| Compound | Symmetry | Functional | Incompressibility [GPa] |
|---|---|---|---|
| CuMnTiS₄ | Imma, #74 | r²SCAN | 88 |
| Y₇SbS₅ | Cmcm, #63 | PBEsol | 92 |
| CoV₃O₈ | Iba2, #45 | r2SCAN+U | 122 |
| KRh₂Ge₂ | I4/mmm, #139 | r²SCAN | 40 |
| Ba₂GdCu₂CoO₇ | Pmmm, #47 | r2SCAN+U | 121 |
| Ti₂V₄O₉ | P-3c1, #165 | r²SCAN | 219 |
| CsTe₄Se₂ | P1, #1 | r2SCAN+rVV10 | 14 |
| AgCuGa2O4 | P-6m2 | r²SCAN | 167 |
| EuTiAs₂ | R-3m, #166 | r²SCAN | 80 |
| Al₅Se₈ | F-43m, #216 | r²SCAN | 58 |
| BiTi2O6 | P-31m | r²SCAN | 162 |
| Y31RuAg32 | Im-3m | r²SCAN | 71 |